Computed values

crystal; symmetry; method; B0 [GPa]
V8Mn2Fe; C2/m; r2SCAN meta-GGA; 89